| formula | symmetry | system | theory | mean phonon thermal conductivity κ$_{ph}$ at 300 K and 20 nm grain size from the Boltzmann transport equation with a machine-learned interatomic potential [W/m·K] |
|---|---|---|---|---|
| magnesium selenide MgSe | F$\bar{4}$3m | temperature: 300, grain: 20 | Boltzmann equation in PET-MAD, on a structure that the potential relaxed and DFT didn't | 5.47 |
| lutetium mercury oxide Lu$_2$HgO$_4$ | C2/m | temperature: 300, grain: 20 | Boltzmann equation in PET-MAD, on a structure that the potential relaxed and DFT didn't | 2.09 |
| Ga$_2$GeSe | I$\bar{4}$2d | temperature: 300, grain: 20 | Boltzmann equation in PET-MAD, on a structure that the potential relaxed and DFT didn't | 2.443 |
| alpha-Bi$_2$O$_3$ | P2$_1$/c | temperature: 300, grain: 20 | Boltzmann equation in PET-MAD, on a structure that the potential relaxed and DFT didn't | 1.20 |
| Al$_2$Ge$_4$O$_{12}$ | P$\bar{1}$ | temperature: 300, grain: 20 | Boltzmann equation in PET-OMAD, on a structure that the potential relaxed and DFT didn't | 4.03 |
| CaLu2O4 | Pnma | temperature: 300, grain: 20 | Boltzmann equation in PET-MAD, on a structure that the potential relaxed and DFT didn't | 1.95 |
| gold tantalum oxide AuTaO$_4$ | P$\bar{1}$ | temperature: 300, grain: 20 | Boltzmann equation in PET-OMat, on a structure that the potential relaxed and DFT didn't | 3.35 |
| mercury zinc sulfide HgZnS$_2$ | P3m1 | temperature: 300, grain: 20 | Boltzmann equation in PET-MAD, on a structure that the potential relaxed and DFT didn't | 1.06 |